Relaxed structures from a DFT study of C on P's site at the P core of the 30° Shockley partial in GaP (F-43m)

They can include metastable forms and reference structures, such as a clean host or a free molecule. Learned potentials proposed many of the starting structures, and made any amorphous part.

The defect in the dipole's cell (CGa288P287, net moment 1 μB), relaxed in r2SCAN:
576
Lattice="20.6184 -18.908 0.9328 19.5518 18.908 -0.8187 0 0 15.4207" pbc="T T T"
P 12.018 9.039 -0.343
Ga 27.63 9.854 -0.275
P 16.518 5.866 -0.173
Ga 25.438 6.684 -0.194
P 18.734 9.022 -0.157
P 25.419 9.041 -0.199
Ga 14.262 9.816 -0.225
Ga 20.962 9.81 -0.15
P 14.288 12.186 -0.202
P 21.065 2.742 -0.062
Ga 16.554 3.495 -0.108
Ga 23.278 3.533 -0.087
P 23.223 5.891 -0.142
Ga 18.747 6.658 -0.142
P 20.97 12.172 -0.119
Ga 16.531 12.966 -0.129
Ga 23.192 12.959 -0.145
P 23.219 15.319 -0.074
P 16.595 15.331 -0.048
Ga 18.84 16.132 -0.021
Ga 14.312 0.275 0.063
Ga 21.167 0.383 0.052
Ga 25.831 -2.752 0.237
C 12.453 -0.434 0.15
Ga 12.492 -2.464 0.257
P 28.171 -6.679 0.392
Ga 10.34 -5.996 0.449
P 30.425 -3.455 0.394
Ga 30.409 -5.85 0.484
P 10.413 -3.68 0.455
P 8.091 -6.712 0.57
Ga 5.876 -2.789 0.687
Ga 32.696 -2.735 0.811
P 5.934 -0.414 0.821
Ga 3.784 0.42 0.927
P 39.647 -0.406 1.057
Ga 37.447 0.402 1.11
P 32.91 -0.374 1.193
P 4.071 2.77 1.153
Ga 6.347 3.533 1.216
P 6.393 5.897 1.32
Ga 33.196 3.63 1.428
P 33.207 5.971 1.471
Ga 8.653 6.642 1.5
P 9.261 -0.601 1.619
P 11.005 2.634 1.604
P 30.974 2.917 1.623
Ga 28.756 6.742 1.611
P 28.747 9.085 1.632
Ga 10.897 9.846 1.56
Ga 13.203 3.518 1.718
P 13.161 5.884 1.659
P 26.558 5.911 1.726
Ga 15.396 6.667 1.737
P 15.386 9.033 1.716
Ga 24.299 9.816 1.736
Ga 11.465 0.259 1.76
P 17.71 2.74 1.84
P 24.4 2.748 1.844
Ga 26.6 3.553 1.777
P 19.878 5.883 1.793
Ga 22.1 6.67 1.784
P 22.079 9.029 1.773
Ga 17.62 9.815 1.768
P 17.639 12.18 1.8
P 24.299 12.171 1.764
Ga 19.87 12.967 1.819
P 28.921 -0.394 1.948
Ga 24.529 0.39 1.947
Ga 19.931 3.524 1.851
P 19.923 15.33 1.898
Ga 22.153 16.13 1.881
P 15.59 -0.402 1.995
P 22.32 -0.404 1.979
Ga 17.804 0.383 1.974
Ga 30.979 0.641 2.034
P 18.019 -16.137 2.113
Ga 20.246 -15.341 2.084
P 20.232 -3.541 2.109
Ga 22.453 -2.761 2.114
Ga 15.755 -2.747 2.139
P 20.302 -12.98 2.162
Ga 15.874 -12.164 2.216
Ga 22.536 -12.197 2.174
P 15.869 -9.811 2.241
P 22.555 -9.834 2.203
Ga 24.792 -9.056 2.248
Ga 18.092 -9.033 2.201
P 18.067 -6.678 2.186
P 24.783 -6.691 2.224
Ga 13.599 -5.861 2.24
Ga 20.29 -5.899 2.173
P 13.54 -3.501 2.166
P 26.981 -3.537 2.207
Ga 27.02 -5.906 2.294
Ga 9.205 -2.882 2.294
Ga 29.22 -2.738 2.261
P 29.284 -9.878 2.395
Ga 11.42 -9.052 2.367
P 11.406 -6.707 2.395
P 31.535 -6.676 2.446
Ga 6.963 -5.952 2.509
Ga 33.788 -5.925 2.648
P 6.986 -3.606 2.561
Ga 7.257 0.382 2.625
P 33.841 -3.556 2.726
Ga 36.108 -2.782 2.819
P 2.742 -0.409 2.857
Ga 0.546 0.404 2.913
P 36.333 -0.416 3.019
Ga 34.157 0.398 3.094
P 7.512 2.702 3.133
P 34.262 2.774 3.316
Ga 32.101 6.738 3.419
Ga 9.808 3.396 3.457
Ga 29.858 3.708 3.548
P 9.786 5.803 3.454
P 29.861 6.026 3.539
P 12.017 9.034 3.515
Ga 12.015 6.649 3.561
Ga 14.258 9.818 3.631
Ga 27.632 9.843 3.577
P 14.346 2.732 3.697
P 27.711 2.773 3.706
Ga 16.576 3.521 3.749
P 16.526 5.884 3.682
P 23.225 5.891 3.711
Ga 18.756 6.668 3.714
Ga 25.439 6.688 3.659
P 18.741 9.031 3.698
P 25.417 9.043 3.654
Ga 20.968 9.817 3.704
P 14.28 12.191 3.657
P 20.983 12.181 3.735
Ga 16.523 12.966 3.729
Ga 23.209 12.971 3.708
P 21.066 2.742 3.787
Ga 23.277 3.532 3.765
P 16.578 15.331 3.816
P 23.263 15.335 3.778
Ga 18.82 16.13 3.837
P 18.977 -0.401 3.897
P 25.607 -0.408 3.914
Ga 14.47 0.372 3.923
Ga 21.186 0.385 3.889
Ga 27.785 0.404 3.856
P 21.34 -16.137 4.007
Ga 23.584 -15.344 4.02
Ga 19.105 -2.756 4.025
P 12.232 -0.42 3.975
Ga 16.925 -15.333 4.059
P 16.967 -12.972 4.128
P 23.647 -12.982 4.105
Ga 19.193 -12.187 4.097
P 19.202 -9.827 4.126
Ga 21.432 -9.047 4.127
P 21.413 -6.687 4.11
Ga 16.949 -5.898 4.114
Ga 23.644 -5.91 4.136
P 16.896 -3.545 4.054
P 23.589 -3.55 4.065
Ga 12.458 -2.759 4.121
Ga 25.818 -2.763 4.101
Ga 25.893 -12.208 4.17
P 25.919 -9.839 4.19
Ga 14.756 -9.024 4.174
P 14.727 -6.669 4.156
P 28.172 -6.68 4.249
P 12.546 -9.831 4.262
Ga 28.165 -9.062 4.296
Ga 10.265 -5.885 4.313
Ga 30.413 -5.862 4.341
P 10.232 -3.502 4.322
P 30.437 -3.467 4.254
P 8.066 -6.714 4.425
Ga 5.946 -2.789 4.533
P 6.2 -0.422 4.627
Ga 32.719 -2.76 4.652
Ga 3.955 0.393 4.747
P 39.58 -0.407 4.925
Ga 30.965 0.638 4.929
P 33.019 -0.409 5.008
Ga 37.383 0.406 4.991
P 4.099 2.757 4.999
Ga 6.362 3.522 5.058
P 6.402 5.89 5.164
Ga 33.2 3.627 5.267
P 33.207 5.969 5.328
Ga 8.658 6.637 5.344
P 30.984 2.902 5.426
Ga 10.898 9.846 5.417
P 10.951 2.662 5.506
P 13.153 5.868 5.519
Ga 28.749 6.745 5.492
P 28.742 9.085 5.493
Ga 13.2 3.495 5.595
Ga 26.587 3.557 5.628
P 19.884 5.887 5.648
P 26.551 5.913 5.583
Ga 15.392 6.662 5.594
Ga 22.105 6.67 5.639
P 15.384 9.029 5.57
P 22.078 9.028 5.629
Ga 17.62 9.813 5.622
Ga 24.298 9.81 5.593
P 24.292 12.165 5.626
P 17.725 2.744 5.693
P 24.389 2.747 5.701
Ga 19.944 3.528 5.706
P 17.64 12.177 5.651
Ga 19.873 12.967 5.669
P 19.928 15.331 5.742
Ga 22.158 16.135 5.721
P 15.669 -0.406 5.832
P 22.291 -0.407 5.843
P 29.02 -0.364 5.761
Ga 17.869 0.387 5.814
Ga 24.49 0.388 5.825
Ga 20.235 -15.338 5.944
P 18.003 -16.135 5.975
P 20.296 -12.978 6.019
Ga 22.53 -12.191 6.032
P 18.064 -6.682 6.045
Ga 20.287 -5.901 6.031
P 13.576 -3.563 6.038
P 20.227 -3.544 5.968
Ga 15.78 -2.762 5.972
Ga 22.448 -2.763 5.973
Ga 11.195 0.349 6.007
Ga 15.873 -12.163 6.07
P 15.866 -9.81 6.097
P 22.553 -9.83 6.059
Ga 24.792 -9.053 6.106
Ga 18.091 -9.037 6.059
P 24.785 -6.686 6.08
Ga 13.619 -5.915 6.098
P 26.991 -3.528 6.062
Ga 29.231 -2.714 6.109
P 29.287 -9.883 6.246
Ga 11.42 -9.067 6.192
P 11.409 -6.724 6.188
Ga 27.025 -5.9 6.151
P 31.533 -6.677 6.306
Ga 6.955 -5.968 6.377
Ga 9.168 -2.886 6.37
Ga 33.781 -5.914 6.511
P 6.957 -3.624 6.455
P 33.823 -3.541 6.602
P 2.769 -0.401 6.646
Ga 36.088 -2.767 6.683
Ga 0.566 0.404 6.718
Ga 7.094 0.4 6.684
P 36.244 -0.397 6.9
Ga 34.036 0.439 7.027
P 7.471 2.73 7.014
P 9.17 -0.597 7.06
P 34.233 2.797 7.186
P 9.773 5.833 7.321
Ga 32.089 6.739 7.279
Ga 9.77 3.446 7.355
Ga 29.873 3.608 7.405
P 29.872 5.96 7.386
Ga 12.015 6.654 7.42
P 12.018 9.036 7.37
Ga 27.621 9.834 7.435
P 16.533 5.893 7.538
Ga 25.434 6.678 7.521
P 25.411 9.033 7.512
Ga 14.261 9.819 7.485
P 14.286 12.19 7.507
P 14.374 2.737 7.559
P 21.066 2.741 7.649
P 27.697 2.777 7.552
Ga 16.596 3.533 7.603
Ga 23.277 3.531 7.627
P 23.22 5.888 7.569
Ga 18.762 6.672 7.569
P 18.74 9.032 7.554
Ga 20.967 9.815 7.561
P 20.97 12.175 7.592
Ga 16.529 12.969 7.58
Ga 23.192 12.96 7.566
P 23.216 15.319 7.636
P 25.646 -0.398 7.744
Ga 27.846 0.428 7.665
P 16.591 15.334 7.659
Ga 18.836 16.134 7.686
P 18.964 -0.4 7.777
Ga 14.627 0.39 7.767
Ga 21.174 0.382 7.762
P 21.347 -16.138 7.853
Ga 16.908 -15.331 7.92
Ga 23.591 -15.347 7.864
P 16.886 -3.543 7.914
P 23.592 -3.546 7.918
Ga 19.1 -2.757 7.885
P 12.469 -0.442 7.852
P 16.96 -12.969 7.987
P 23.65 -12.985 7.952
Ga 19.188 -12.189 7.955
Ga 25.899 -12.218 8.02
P 19.201 -9.829 7.983
P 25.92 -9.847 8.043
Ga 14.75 -9.038 8.038
Ga 21.431 -9.046 7.984
P 14.723 -6.685 8.031
P 21.413 -6.686 7.965
Ga 16.943 -5.899 7.973
Ga 23.645 -5.907 7.991
Ga 12.499 -2.805 7.984
Ga 25.82 -2.754 7.952
P 12.527 -9.817 8.121
P 28.17 -6.684 8.104
P 30.426 -3.459 8.112
Ga 28.166 -9.069 8.151
Ga 10.32 -6.053 8.16
Ga 30.408 -5.852 8.198
P 10.35 -3.742 8.166
P 8.072 -6.735 8.28
Ga 5.871 -2.791 8.397
Ga 32.695 -2.706 8.53
P 5.914 -0.415 8.533
Ga 3.767 0.421 8.636
P 39.633 -0.403 8.759
Ga 37.428 0.403 8.813
P 32.86 -0.353 8.92
P 4.068 2.77 8.865
Ga 6.345 3.533 8.935
P 6.392 5.896 9.033
Ga 33.163 3.618 9.15
P 33.201 5.964 9.186
Ga 8.652 6.638 9.221
P 9.224 -0.604 9.327
P 10.994 2.684 9.348
P 30.954 2.89 9.323
Ga 28.755 6.737 9.326
P 28.745 9.08 9.342
Ga 10.897 9.847 9.273
P 13.164 5.883 9.373
P 26.557 5.905 9.439
P 15.386 9.037 9.426
Ga 24.3 9.814 9.449
Ga 13.221 3.517 9.455
Ga 26.604 3.546 9.501
P 19.883 5.887 9.506
Ga 15.399 6.671 9.451
Ga 22.105 6.671 9.498
P 22.08 9.029 9.485
Ga 17.621 9.818 9.479
P 17.638 12.183 9.51
P 24.297 12.17 9.476
Ga 19.869 12.969 9.529
P 28.886 -0.393 9.613
P 17.722 2.744 9.556
P 24.4 2.746 9.558
Ga 19.942 3.528 9.566
P 19.92 15.332 9.607
Ga 22.15 16.13 9.592
P 15.653 -0.401 9.747
P 22.31 -0.405 9.698
Ga 11.318 0.362 9.738
Ga 17.859 0.388 9.709
Ga 24.519 0.387 9.666
P 18.01 -16.137 9.823
Ga 20.239 -15.342 9.794
P 20.231 -3.542 9.823
Ga 15.779 -2.757 9.844
Ga 22.452 -2.762 9.827
P 20.299 -12.981 9.872
Ga 15.865 -12.166 9.932
Ga 22.533 -12.199 9.884
P 22.552 -9.836 9.913
Ga 18.089 -9.037 9.914
P 18.064 -6.681 9.901
P 24.778 -6.694 9.934
Ga 20.288 -5.9 9.886
P 13.575 -3.558 9.929
P 26.972 -3.543 9.917
Ga 30.938 0.631 9.947
P 15.865 -9.811 9.959
Ga 24.789 -9.058 9.958
Ga 13.615 -5.911 9.973
Ga 27.015 -5.908 10.004
Ga 9.2 -2.89 10.023
Ga 29.2 -2.718 9.96
P 29.285 -9.881 10.108
Ga 11.42 -9.064 10.082
P 11.406 -6.718 10.11
P 31.535 -6.675 10.158
Ga 6.961 -5.958 10.223
P 6.98 -3.609 10.272
Ga 7.224 0.384 10.342
Ga 33.787 -5.917 10.359
P 33.841 -3.55 10.437
Ga 36.107 -2.777 10.529
P 2.735 -0.408 10.568
Ga 0.537 0.404 10.619
P 36.337 -0.416 10.728
Ga 34.149 0.372 10.816
P 7.516 2.701 10.85
P 34.251 2.761 11.028
Ga 32.098 6.738 11.134
Ga 9.815 3.397 11.233
P 9.784 5.804 11.182
P 12.017 9.034 11.225
Ga 29.883 3.705 11.263
P 29.86 6.026 11.252
Ga 12.015 6.649 11.279
Ga 14.258 9.819 11.343
Ga 27.634 9.841 11.289
P 14.348 2.731 11.424
P 27.728 2.76 11.416
P 16.526 5.885 11.394
P 23.227 5.89 11.425
Ga 18.756 6.668 11.425
Ga 25.442 6.686 11.373
P 18.74 9.031 11.409
P 25.418 9.042 11.367
Ga 20.968 9.818 11.416
P 14.28 12.19 11.366
P 20.982 12.181 11.445
Ga 16.523 12.967 11.44
Ga 23.208 12.971 11.42
P 21.07 2.742 11.505
Ga 16.577 3.521 11.464
Ga 23.282 3.53 11.481
P 16.579 15.331 11.525
P 23.262 15.336 11.488
Ga 18.82 16.13 11.548
P 18.981 -0.399 11.646
P 25.606 -0.407 11.627
Ga 21.192 0.385 11.62
Ga 27.797 0.378 11.557
P 21.337 -16.137 11.716
Ga 23.58 -15.343 11.731
Ga 19.108 -2.755 11.742
Ga 14.477 0.372 11.655
Ga 16.908 -15.338 11.769
P 16.964 -12.975 11.84
P 23.646 -12.982 11.815
Ga 19.189 -12.189 11.808
P 19.201 -9.829 11.838
Ga 21.43 -9.048 11.838
P 21.411 -6.688 11.821
Ga 16.949 -5.895 11.83
Ga 23.643 -5.911 11.847
P 23.586 -3.551 11.777
P 16.899 -3.542 11.772
Ga 25.814 -2.76 11.811
P 12.243 -0.416 11.802
Ga 25.892 -12.207 11.882
P 25.919 -9.838 11.9
Ga 14.756 -9.022 11.9
P 14.728 -6.667 11.901
Ga 12.459 -2.759 11.852
P 12.547 -9.83 11.979
Ga 28.165 -9.057 12.006
P 28.174 -6.675 11.956
Ga 10.265 -5.884 12.026
Ga 30.413 -5.842 12.047
P 10.231 -3.499 12.041
P 30.441 -3.448 11.955
P 8.066 -6.716 12.137
Ga 5.945 -2.789 12.248
P 6.197 -0.423 12.348
Ga 32.732 -2.738 12.369
Ga 31.009 0.627 12.439
Ga 3.952 0.394 12.46
P 39.586 -0.408 12.637
Ga 37.391 0.404 12.698
P 4.098 2.758 12.709
P 33.061 -0.411 12.763
Ga 6.362 3.522 12.773
P 6.402 5.892 12.874
Ga 33.19 3.624 12.977
P 33.212 5.968 13.039
P 30.996 2.873 13.137
Ga 8.655 6.648 13.062
Ga 10.897 9.852 13.125
P 13.15 5.863 13.23
Ga 28.754 6.747 13.203
P 28.747 9.089 13.208
P 10.976 2.577 13.252
Ga 13.18 3.487 13.326
Ga 26.604 3.55 13.329
P 26.557 5.91 13.295
Ga 15.387 6.656 13.307
P 15.383 9.025 13.28
P 22.078 9.027 13.339
Ga 17.618 9.811 13.333
Ga 24.298 9.811 13.304
P 24.293 12.165 13.337
P 17.717 2.741 13.408
P 24.401 2.747 13.416
Ga 19.936 3.524 13.419
P 19.881 5.884 13.359
Ga 22.102 6.669 13.35
P 17.64 12.176 13.362
Ga 19.872 12.967 13.381
Ga 22.159 16.135 13.433
P 29.073 -0.341 13.458
Ga 17.82 0.385 13.55
Ga 24.511 0.389 13.544
P 19.929 15.33 13.453
P 15.61 -0.397 13.593
P 22.306 -0.405 13.569
P 18.003 -16.136 13.681
Ga 20.233 -15.339 13.653
P 20.297 -12.978 13.728
Ga 22.53 -12.191 13.742
Ga 20.288 -5.899 13.743
P 20.229 -3.542 13.684
Ga 22.45 -2.762 13.686
Ga 15.762 -2.746 13.678
Ga 15.874 -12.164 13.782
P 15.87 -9.81 13.814
P 22.554 -9.829 13.769
Ga 24.792 -9.051 13.816
Ga 18.092 -9.033 13.771
P 18.065 -6.678 13.76
P 24.788 -6.685 13.789
Ga 13.604 -5.863 13.833
P 13.552 -3.504 13.794
P 26.997 -3.524 13.767
Ga 29.231 -2.684 13.802
Ga 11.421 -9.055 13.905
P 11.409 -6.71 13.903
Ga 27.026 -5.894 13.857
P 29.285 -9.875 13.957
P 31.533 -6.67 14.012
Ga 11.371 0.246 13.992
Ga 6.956 -5.966 14.09
Ga 9.169 -2.878 14.102
Ga 33.784 -5.918 14.222
P 6.959 -3.623 14.165
P 33.833 -3.55 14.311
Ga 36.096 -2.768 14.396
P 2.774 -0.402 14.362
Ga 0.571 0.404 14.431
Ga 7.124 0.407 14.395
P 36.283 -0.402 14.624
Ga 34.086 0.436 14.713
P 7.483 2.738 14.721
P 9.191 -0.596 14.79
P 34.246 2.796 14.889
P 9.775 5.832 15.026
Ga 32.094 6.746 14.982
Ga 9.798 3.441 15.057
Ga 29.892 3.605 15.083
P 29.88 5.959 15.1
Ga 12.013 6.657 15.127
P 14.337 2.678 15.267
P 27.715 2.78 15.266
Ga 27.897 0.432 15.352
P 18.955 -0.4 15.489
P 25.686 -0.394 15.465
P 21.347 -16.138 15.562
Ga 16.917 -15.332 15.629
Ga 23.591 -15.346 15.574
P 16.874 -3.532 15.626
P 23.601 -3.542 15.63
Ga 19.089 -2.756 15.596
P 16.967 -12.971 15.696
P 23.65 -12.984 15.662
Ga 19.192 -12.187 15.665
Ga 25.898 -12.217 15.73
P 19.206 -9.827 15.693
Ga 14.748 -9.025 15.748
Ga 21.434 -9.044 15.694
P 14.72 -6.67 15.741
P 21.419 -6.684 15.676
Ga 16.94 -5.886 15.683
Ga 23.65 -5.904 15.701
P 12.529 -9.81 15.831
P 25.921 -9.844 15.753
Ga 28.165 -9.063 15.86
